First-principles data

According to r2SCAN with semicore states, a Zn atom (bonded to 3 O at 1.80 to 1.97 Å) in amorphous InGaZnO4 of low density (4.75 g/cm³) (defect-free, quenched sample 6) (remark: such values missed their lab check; a learned potential made the glass) has a ⁶⁷Zn C_Q of 54.6 MHz.